At the mBEEF level, the (010) surface of Ta2SnO6 [C2/m] (3.8 Å film) shows an E_vac − E_CBM of 3.91 eV.

According to r2SCAN+rVV10, Pb substituting for Sr in SrWO4 [C2/c] (1 in 4) has an energy of substitution of 4.87 eV.

According to DFT (r2SCAN), CoNi3Cu2 [P-3m1] has an elastic stiffness coefficient c13 of 108.6 GPa, an elastic stiffness coefficient c33 of 349.9 GPa, an elastic stiffness coefficient c44 of 64.82 GPa, a maximum site-projected spin moment of 2.073 μ_B, a Poisson's ratio from the Hill-averaged bulk and shear moduli of 0.320 and a vL (polycrystal) of 5.730 km/s.

At the DFT-PBEsol level, neutral Ag on the Pt site (Ag(Pt)) in trigonal PtPd2Ag3 [P-3m1] (36-atom cell, from the pure elements) shows an E_f of -0.27 eV.

According to hybrid DFT (HSE06), the (11-20) surface plane of trigonal MgCd2Se2Te [P3m1] (6.6 Å film) has an E_vac − E_CBM of 3.52 eV.

According to MACE-MPA-0 (machine-learned potential), the neutral Li interstitial (Li(i)) in hexagonal RbLuO2 [P63/mmc] (32-atom cell, from the pure elements) has an E_f of 0.67 eV.

At the DFT (r2SCAN) level, neutral Cu on the Ru site (Cu(Ru)) (site 1 of 3) in monoclinic Ti4TaRu3Cu2 [Cm] (30-atom cell) shows an average nearest-neighbor outward relaxation at the defect site of -0.005 angstrom and a largest displacement of a host atom of 0.026 angstrom.

According to OFR2, an In-for-Ga substitution (In(Ga)) (site 1 of 4) in monoclinic Ga2AlNP2 [Cm] (1 in 12) (remark: doubtful: it includes the strain energy of another functional's geometry) has an energy of substitution of 0.22 eV.

According to DFT (LDA), monoclinic La2AgSi [P21/m] (remark: doubtful: it includes the strain energy of another functional's geometry) has an E_form of -0.41 eV/atom.

According to hybrid DFT (HSE06), Br substituting for S in lautite (CuAsS) [Pnma] (1 in 8) has an electronic DOS in a window of about ±0.4 eV centered on the Fermi energy of 0.112 states/eV per atom.

At the r2SCAN-L level, NbMoCN [P-6m2] shows an electronic DOS in a window of about ±0.4 eV centered on the Fermi energy of 0.374 states/eV per atom.

At the DFT (r2SCAN) level, tetragonal Y3AgPd8Bi4 [I4/mmm] shows an average volume per atom of 20.5 Å³ per atom.

At the DFT (r2SCAN) level, a neutral vacancy on the Zn sublattice (V(Zn)) in cubic WFe4Zn [F-43m] (24-atom cell, from the pure elements) shows an E_f of 2.65 eV.

According to DFT (r2SCAN), cubic Fr2VBr6 [Fm-3m] has a unit cell dimension a of 10.89 angstrom.

According to r2SCAN+SOC, a Si-for-As substitution (Si(As)) in cubic Cu3AsSe4 [P-43m] (1 in 8) (remark: doubtful: it includes the strain energy of another functional's geometry) has an energy of substitution of -1.27 eV.

At the DFT (LDA) level, a sheet of SnAsSe3 [R3m] (1 layer) shows an electronic DOS in a window of about ±0.2 eV centered on the Fermi energy of 0.529 states/eV per atom.

At the DFT-PBEsol level, Ba2Sc2Au2Te3Se3 [Pm] shows a mixing enthalpy with respect to P21/m BaScAuTe3 and P21/m BaScAuSe3 of 48.04 meV/atom.

According to DFT (r2SCAN), tetragonal CoSnPb [P4/mbm] has an E_form of 0.27 eV/atom.

At the DFT (r2SCAN) level, the (100) surface plane of tetragonal MgY4In3 [I4/mmm] (13.1 Å film) shows a work function Φ of 3.76 eV.

At the DFT (r2SCAN) level, monoclinic Al3In5P2Sb6 [Pm] shows an E_form of -0.25 eV/atom.

According to PET-OMat-S (machine-learned potential), rhombohedral CaHgI2 [R-3m] has a Voigt–Reuss–Hill shear modulus of 2.46 GPa, a Young's modulus E in the Hill approximation of 6.19 GPa, an elastic stiffness coefficient c11 of 17.02 GPa, an elastic stiffness coefficient c12 of 3.98 GPa, an elastic stiffness coefficient c13 of 0.99 GPa and an elastic stiffness coefficient c33 of 3.66 GPa.

At the B1WC level, Lu4Te3O4 [C2/m] shows a theoretical band gap of 1.10 eV.

According to MACE-MPA-0 (machine-learned potential), trigonal KCdSbCl6 [P312] has a lowest zone-center optical phonon frequency (negative if imaginary) of 28.79 cm⁻¹.

At the hybrid DFT (HSE06) level, a neutral vacancy on the S sublattice (V(S)) in orthorhombic Li2SO4 (dilithium sulfate) [Cmcm] (42-atom cell, from the pure elements) (remark: doubtful: it includes the strain energy of another functional's geometry) shows an E_f of 9.46 eV.

According to DFT (r2SCAN), hexagonal Ti2Nb3Ge3 [P63/mcm] has an electronic DOS in a window of about ±0.4 eV centered on the Fermi energy of 0.836 states/eV per atom.

According to MACE-MPA-0 (machine-learned potential), orthorhombic ZrCuSi [Pnma] has an E_form of -0.67 eV/atom.

At the WC level, the (100) surface plane of orthorhombic SrNi2ZnF8 [Cmmm] (10.2 Å film) shows a valence band maximum below the vacuum level of 6.66 eV.

According to DFT-PBEsol, monoclinic Sr3Au2Sn2 [C2/m] has a Debye temperature from elastic constants of 182.5 K.

At the hybrid DFT (HSE06) level, the (10-10) surface of Al3AsSb2 [P63mc] (7.3 Å film) shows a theoretical band gap of 1.50 eV.

According to HSE06+D3(BJ), an In-for-Te substitution (In(Te)) (site 3 of 3) in monoclinic gallium monotelluride (1 in 18) (remark: doubtful: it includes the strain energy of another functional's geometry) has an energy of substitution of 2.86 eV.

At the DFT (r2SCAN) level, the (001) surface plane of tetragonal ScZr4N4 [I4/m] (4.5 Å film) shows a work function Φ of 2.49 eV.

According to DFT-PBEsol, the (10-10) surface of Mg3PtGa3Ge2 [P-62m] (5.8 Å film) has an electronic DOS in a window of about ±0.2 eV centered on the Fermi energy of 0.375 states/eV per atom.